Simulation summary

Q: What does PET-OMat-S (machine-learned potential) give for CuSn4 (Ccce)?
A: The B_0 is 45 GPa.

Task: estimate the DFT-PBEsol result for a two-dimensional crystal of trigonal PtSeTe (P3m1, No. 156) (3 layers).
Answer: D(E) averaged from about 0.2 eV below to about 0.2 eV above E_F 0.311 states/eV per atom

Q: What does DFT-PBEsol give for the (001) surface of Zr2TiN3 (Immm) (9.4 Å film)?
A: The work function Φ is 2.79 eV.

Q: What does DFT (LDA) give for a sheet of WPBr (R3m) (3 layers) (remark: doubtful)?
A: The work function Φ is 5.79 eV.